Simulation summary

trigonal IrS2 (space group P-3m1) was studied in rev-vdW-DF2, where its mass density equals 8.22 g/cm3, its E_compound − E_competing phases equals 120 meV atom⁻¹ and its DOS(EF) equals 0.48 per eV per atom. Measurements on IrS2 (Pnma) find a density of 8.43 g/cm³ (300 K).
Within DFT (PBEsol), rhombohedral La2Ge2Te (space group R-3m) is found to have a mass density of 6.76 g/cm3, an E_compound − E_competing phases of -12 meV atom⁻¹ and a DOS(EF) of 0.44 per eV per atom.
RbAuGe2Cl6 (space group Pa-3) was studied in r2SCAN meta-GGA, where its mass density equals 3.54 g/cm3 and its E_coh equals 3.13 eV atom⁻¹.
trigonal Mg6Cr2S9 (space group P-31m) was studied in r2SCAN meta-GGA, where its mass density equals 2.97 g/cm3, its E_compound − E_competing phases equals 59 meV atom⁻¹ and its E_coh equals 4.01 eV atom⁻¹.